Simulation summary

r²SCAN on r²SCAN+rVV10 geometries gives a substrate-free HfO2 film with a thickness of 8 cation layers, cut parallel to the (011) plane of the polar Pca21 crystal (polar axis c, with 2 H2O taken up on each face per 37 Å² cell) (remark: the same calculation in r2SCAN+rVV10 missed its lab check; includes the effect of the field from its faces' net charge; rough, as the bare film leaves this phase) an energy change from the bare film (per H2O taken up, negative if favorable) of -1.269 eV.

PBEsol on r²SCAN+rVV10 geometries predicts that a substrate-free ZrO2 film with a thickness of 8 cation layers, cut parallel to the (011) plane of the polar Pca21 crystal (polar axis c, with 2 H2O taken up on each face and 1 × (H⁺ taken off on the positive face and H⁺ added on the negative face) per 38 Å² cell) (remark: not checked against measurements; rough, as the bare film leaves this phase) has an energy change from the bare film (per cell, taking up H2O, negative if favorable) of -4.618 eV.

LDA on r²SCAN+rVV10 geometries predicts that a substrate-free Hf0.5Zr0.5O2 film with a thickness of 6 cation layers, cut parallel to the (001) plane of the polar Pca21 crystal (polar axis c, Hf and Zr in alternate planes, at -3% biaxial strain, with 1 × (OH⁻ added on the positive face and H⁺ added on the negative face) per 25 Å² cell) (remark: not checked against measurements; rough, as the bare film leaves this phase) has an energy change from the bare film (per pair of charges put on the faces, taking up H2O, negative if favorable) of -1.380 eV.